DFT results

Calculations on the aqueous cleavage of the Si-H bond of SiH(SiH3)2-H (a cluster model of silicon) by OH⁻ with N(CH3)4⁺ (3 further explicit waters, etchant at 1 mol/L, its parts already together, associative path) with ωB97M-V/SMD//B3LYP-D4 (remark: this method missed its lab check; no saddle was found, so a constrained structure stands in for it) yield a Gibbs energy of the second transition state relative to the separated reactants (Si-H breaks, 25 °C) of 63.2 kJ/mol.